First-principles data

At the r²SCAN level, alpha-terbium sesquisulfide shows a splitting of the top two valence bands of 0.00 eV. According to r2SCAN+rVV10, I2BrCl (Cmc2_1, No. 36) has a splitting of the top two valence bands of 0.00 eV. According to r²SCAN, lanthanum(III) sulfate (C2/c, No. 15) has a splitting of the top two valence bands of 0.00 eV. According to r²SCAN, barium metatantalate (C2/m, No. 12) has a splitting of the top two valence bands of 0.09 eV. According to r2SCAN+rVV10, MgBa2AsP (Cmc2_1, No. 36) has a splitting of the top two valence bands of 0.08 eV. According to r²SCAN, Ga4Y2Sr6O15 (C2, No. 5) has a splitting of the top two valence bands of 0.01 eV. According to r²SCAN, Bi4MgP8O28 (P1, No. 1) has a splitting of the top two valence bands of 0.11 eV. According to r²SCAN, Th2N2Te (I4/mmm, No. 139) has a splitting of the top two valence bands of 0.00 eV. According to r²SCAN, Zn4Se3S (R3m) has a splitting of the top two valence bands of 0.00 eV. At the r²SCAN level, rubidium hexafluorohafnate (P4_2/mnm, No. 136) shows a splitting of the top two valence bands of 0.00 eV. According to r²SCAN, ErDy2SmN4 (P2/m, No. 10) has a splitting of the top two valence bands of 0.00 eV. According to r2SCAN+rVV10, Tl4RbBr5 (Immm, No. 71) has a splitting of the top two valence bands of 0.21 eV.